Computed values

r²SCAN+rVV10 gives a short-circuited TiN(111)/Hf0.5Zr0.5O2(001)/TiN(111) capacitor with a polar Pca2_1 film and N-terminated electrodes (8 cation planes thick, ordered alloy, rock-salt TiN strained to fit the film, abrupt single-domain model, polarization counted from cubic fluorite, with 1/2 O removed for each outermost cation at its top interface, polarized away from the top interface, at the interface that the polarization points away from) (remark: not checked against measurements) a N_contacts/A for Hf(film)–N(electrode) of 5.0 per nm², a min. contact length (film Hf to electrode N) of 2.11 Å, an average Hf(film)–N(electrode) contact distance of 2.31 Å, a N_contacts/A for Zr(film)–N(electrode) of 5.0 per nm², a min. contact length (film Zr to electrode N) of 2.18 Å and an average Zr(film)–N(electrode) contact distance of 2.31 Å.